RuAl (CsCl structure) Σ3 (111)[1-10] STGB containing Ni substituted for Al, 1.62 solutes per nm² of boundary by LDA + Landauer transport (remark: the same calculation in r2SCAN missed its lab check on pure metals' clean boundaries; may not be converged; its magnetic state is unsure) => added area-specific resistance vs. the undoped boundary 0.26 fΩ m², RA 1.74 fΩ m², average electron reflection coefficient 70.8 %, area-normalized Landauer conductance 0.4056 ×10¹⁵ S/m²
P at the Σ = 9 (114)[1-10] symmetric tilt grain boundary in fcc Ir, Ir-site substitution, solute areal density 0.8 nm⁻² by PBEsol + Landauer transport (remark: the same calculation in r2SCAN missed its lab check on pure metals' clean boundaries; a lower structure may exist; may not be converged) => added area-specific resistance vs. the undoped boundary 0.018 fΩ m², RA 0.561 fΩ m², average electron reflection coefficient 53.6 %, area-normalized Landauer conductance 0.9562 ×10¹⁵ S/m²
nitrogen at the symmetric [-111] tilt boundary Σ7 (321) of bcc tungsten, interstitial dopant, areal concentration 5.32×10¹⁸ m⁻² by r²SCAN + Landauer transport (remark: this method missed its lab check on pure metals' clean boundaries; may not be converged) => added area-specific resistance vs. the undoped boundary 0.43 fΩ m², RA 1.60 fΩ m², average electron reflection coefficient 57.2 %, area-normalized Landauer conductance 0.3562 ×10¹⁵ S/m²
Mn replacing Ni at a (011) twin boundary in NiSi (MnP-type), 1.51 solutes per nm² of boundary by PBEsol + Landauer transport (remark: the same calculation in r2SCAN missed its lab check on pure metals' clean boundaries; what a magnetic solute adds depends strongly on the functional; the functionals differ on the solute's moment; may not be converged) => added area-specific resistance vs. the undoped boundary 0.13 fΩ m², RA 1.91 fΩ m², average electron reflection coefficient 52.1 %, area-normalized Landauer conductance 0.2730 ×10¹⁵ S/m²
Ag at the grain boundary of a Σ3 (112)[1-10] symmetric tilt bicrystal of fcc Rh, Rh-site substitution, solute areal density 2.83 nm⁻² by r²SCAN + Landauer transport (remark: this method missed its lab check on pure metals' clean boundaries; may not be converged) => added area-specific resistance vs. the undoped boundary 0.074 fΩ m², RA 0.442 fΩ m², average electron reflection coefficient 50.5 %, area-normalized Landauer conductance 1.144 ×10¹⁵ S/m²
Mo substituting for Cu at the (211) twin boundary of θ-CuAl$_{2}$, 2.71 solutes per nm² of boundary by LAK + Landauer transport (remark: the same calculation in r2SCAN missed its lab check on pure metals' clean boundaries; may include another fault beside the boundary; may not be converged) => added area-specific resistance vs. the undoped boundary 0.275 fΩ m², RA 1.22 fΩ m², average electron reflection coefficient 53.3 %, area-normalized Landauer conductance 0.4357 ×10¹⁵ S/m²
Ti at the Σ13 (510)[001] symmetric tilt grain boundary in fcc Al, substituting for Al, 2.46 solute atoms per nm² by PBEsol + Landauer transport (remark: the same calculation in r2SCAN missed its lab check on pure metals' clean boundaries; may not be converged) => added area-specific resistance vs. the undoped boundary 0.231 fΩ m², RA 0.499 fΩ m², average electron reflection coefficient 43.3 %, area-normalized Landauer conductance 0.8679 ×10¹⁵ S/m²
W at the grain boundary of a Σ3 (112)[1-10] symmetric tilt bicrystal of fcc Cu, Cu-site substitution, solute areal density 1.6 nm⁻² by r²SCAN + Landauer transport (remark: this method missed its lab check on pure metals' clean boundaries; may not be converged) => added area-specific resistance vs. the undoped boundary 0.579 fΩ m², RA 0.684 fΩ m², average electron reflection coefficient 43.5 %, area-normalized Landauer conductance 0.6357 ×10¹⁵ S/m²
Mn-containing (21-31) twin boundary (TB) in HCP Ru, Ru-site substitution, solute areal density 3.21 nm⁻² by LDA + Landauer transport (remark: the same calculation in r2SCAN missed its lab check on pure metals' clean boundaries; the functionals differ widely on the added resistance; what a magnetic solute adds depends strongly on the functional; may not be converged) => added area-specific resistance vs. the undoped boundary 0.039 fΩ m², RA 0.798 fΩ m², average electron reflection coefficient 54.7 %, area-normalized Landauer conductance 0.6856 ×10¹⁵ S/m²
symmetric Σ17 (530)[001] tilt boundary in bcc Mo with Ti atoms at the interface, Mo-site substitution, solute areal density 1.15 nm⁻² by r²SCAN + Landauer transport (remark: this method missed its lab check on pure metals' clean boundaries; the solute hardly binds there; the solute's site lies off the boundary plane; may not be converged) => added area-specific resistance vs. the undoped boundary 0.062 fΩ m², RA 0.923 fΩ m², average electron reflection coefficient 52.5 %, area-normalized Landauer conductance 0.5687 ×10¹⁵ S/m²
Mo substituting for Si at the (113) twin boundary in C54 TiSi$_{2}$, 1.4 solute atoms nm⁻², cell setting with a shortest and c longest by LAK + Landauer transport (remark: the same calculation in r2SCAN missed its lab check on pure metals' clean boundaries; may not be converged) => added area-specific resistance vs. the undoped boundary 0.060 fΩ m², RA 1.72 fΩ m², average electron reflection coefficient 51.1 %, area-normalized Landauer conductance 0.2960 ×10¹⁵ S/m²